Task: estimate the r²SCAN on HSE06 geometries result for the niobium–tin complex (Nb_Hf–Sn_Hf) in monoclinic HfO2 (charge 0, spin 1/2, about C1 symmetry, nucleus: Hf with 7 O at 2.05 to 2.26 Å, 4.04 Å from the atom with the most spin).
Answer: Voronoi spin population of the atom 0.005 electrons

Q: What does DD-PBE0 on HSE06 geometries give for the nitrogen–tantalum complex (N_O–Ta_Hf) in ordered Hf0.5Zr0.5O2 (space group Pc) (polar orthorhombic phase, Hf and Zr in alternate (001) planes, charge +1, spin 1/2, on the O site with 2 Hf and 1 Zr at a mean 2.11 Å, about C1 symmetry, nucleus: Hf with 6 O at 2.03 to 2.24 Å and 1 N at 2.25 Å, 2.25 Å from the atom with the most spin) (remark: this charge is never the stable one)?
A: The Voronoi spin population of the atom is -0.006 electrons.

Task: estimate the PBEsol on HSE06 geometries result for a hafnium substitutional in cubic diamond (C) (charge -1, spin 1/2, about D2d symmetry, nucleus: Hf with 12 C at 1.92 to 2.60 Å, part of the defect and with the most spin).
Answer: Voronoi spin population of the atom 0.291 electrons

Q: What does r²SCAN on HSE06 geometries give for the aluminum–aluminum complex (Al_Si–Al_Si) in 4H-CSi (4H polytype, charge 0, spin 1, on the quasi-cubic site of Si and the quasi-cubic site of Si, about Cs symmetry, nucleus: C with 3 Si at 1.85 to 1.86 Å and 1 Al at 2.00 Å, 3.15 Å from the atom with the most spin, mean of 2 alike) (remark: the ground state is unsure; probably depends on the cell's size)?
A: The Voronoi spin population of the atom is 0.125 electrons.